crystal & system & theory & remark & result \\
\hline
two-atom system of uncharged Cr and Re in free space & lowest electronic state found, the interaction energy over the bare nuclei's repulsion & scalar-relativistic r²SCAN & not checked against measurements; lacks spin-orbit coupling, which matters here & screening function at an interatomic distance of 1.6 Å 0.000108; screening function at an interatomic distance of 1.8 Å -5.59e-05; screening function at an interatomic distance of 2 Å -0.000114 \\
an isolated pair of neutral Cr and Br atoms & lowest electronic state found, the interaction energy over the bare nuclei's repulsion & scalar-relativistic r²SCAN & not checked against measurements & screening function at an interatomic distance of 0.25 Å 0.183; screening function at an interatomic distance of 0.3 Å 0.144; screening function at an interatomic distance of 0.35 Å 0.116; screening function at an interatomic distance of 0.4 Å 0.0900; screening function at an interatomic distance of 0.45 Å 0.0709; screening function at an interatomic distance of 0.5 Å 0.0570 \\
two-atom system of uncharged Na and Se in free space & lowest electronic state found, the interaction energy over the bare nuclei's repulsion & scalar-relativistic r²SCAN & not checked against measurements & screening function at an interatomic distance of 1.1 Å 0.00805; screening function at an interatomic distance of 1.2 Å 0.00593; screening function at an interatomic distance of 1.3 Å 0.00441; screening function at an interatomic distance of 1.4 Å 0.00326; screening function at an interatomic distance of 1.5 Å 0.00233; screening function at an interatomic distance of 1.6 Å 0.00158 \\
two-atom system of uncharged Sr and Mo in free space & lowest electronic state found, the interaction energy over the bare nuclei's repulsion & scalar-relativistic r²SCAN & not checked against measurements; the basis may hold a barely bound electron too tightly & screening function at an interatomic distance of 0.35 Å 0.100 \\
two-atom system of uncharged Na and S in free space & lowest electronic state found, the interaction energy over the bare nuclei's repulsion & scalar-relativistic r²SCAN & not checked against measurements & screening function at an interatomic distance of 0.125 Å 0.448; screening function at an interatomic distance of 0.15 Å 0.396; screening function at an interatomic distance of 0.2 Å 0.311; screening function at an interatomic distance of 0.25 Å 0.244; screening function at an interatomic distance of 0.3 Å 0.195; screening function at an interatomic distance of 0.35 Å 0.160 \\
two-atom system of uncharged V and Kr in free space & lowest electronic state found, the interaction energy over the bare nuclei's repulsion & scalar-relativistic r²SCAN & not checked against measurements; r2SCAN's free V atom has a configuration that isn't the lowest in CCSD(T) & screening function at an interatomic distance of 0.9 Å 0.0148; screening function at an interatomic distance of 1 Å 0.0106; screening function at an interatomic distance of 1.1 Å 0.00771; screening function at an interatomic distance of 1.2 Å 0.00567; screening function at an interatomic distance of 1.3 Å 0.00416; screening function at an interatomic distance of 1.4 Å 0.00305 \\
an isolated pair of neutral Au and Pb atoms & lowest electronic state found, the interaction energy over the bare nuclei's repulsion & scalar-relativistic r²SCAN & not checked against measurements; lacks spin-orbit coupling, which matters here & screening function at an interatomic distance of 2 Å 3.88e-05; screening function at an interatomic distance of 2.2 Å -3.34e-05; screening function at an interatomic distance of 2.4 Å -6.59e-05 \\
two-atom system of uncharged Mg and Sr in free space & lowest electronic state found, the interaction energy over the bare nuclei's repulsion & scalar-relativistic r²SCAN & not checked against measurements & screening function at an interatomic distance of 0.2 Å 0.264; screening function at an interatomic distance of 0.25 Å 0.206; screening function at an interatomic distance of 0.3 Å 0.161; screening function at an interatomic distance of 0.35 Å 0.128; screening function at an interatomic distance of 0.4 Å 0.105; screening function at an interatomic distance of 0.45 Å 0.0870 \\
two-atom system of uncharged B and Ir in free space & lowest electronic state found, the interaction energy over the bare nuclei's repulsion & scalar-relativistic r²SCAN & not checked against measurements; lacks spin-orbit coupling, which matters here & screening function at an interatomic distance of 1.3 Å 0.000426; screening function at an interatomic distance of 1.4 Å -0.000460; screening function at an interatomic distance of 1.5 Å -0.00106 \\
As + As system (two neutral atoms in free space) & lowest electronic state found, the interaction energy over the bare nuclei's repulsion & scalar-relativistic r²SCAN & not checked against measurements & screening function at an interatomic distance of 0.6 Å 0.0373; screening function at an interatomic distance of 0.7 Å 0.0248; screening function at an interatomic distance of 0.8 Å 0.0160; screening function at an interatomic distance of 0.9 Å 0.0107; screening function at an interatomic distance of 1 Å 0.00737; screening function at an interatomic distance of 1.1 Å 0.00512 \\
two-atom system of uncharged Ne and Ca in free space & lowest electronic state found, the interaction energy over the bare nuclei's repulsion & scalar-relativistic r²SCAN & not checked against measurements & screening function at an interatomic distance of 0.9 Å 0.0222; screening function at an interatomic distance of 1 Å 0.0170; screening function at an interatomic distance of 1.1 Å 0.0130; screening function at an interatomic distance of 1.2 Å 0.00968; screening function at an interatomic distance of 1.3 Å 0.00702; screening function at an interatomic distance of 1.4 Å 0.00498 \\
two-atom system of uncharged Y and W in free space & lowest electronic state found, the interaction energy over the bare nuclei's repulsion & scalar-relativistic r²SCAN & not checked against measurements; lacks spin-orbit coupling, which matters here & screening function at an interatomic distance of 1.8 Å 9.57e-05; screening function at an interatomic distance of 2 Å -4.28e-05; screening function at an interatomic distance of 2.2 Å -9.84e-05 \\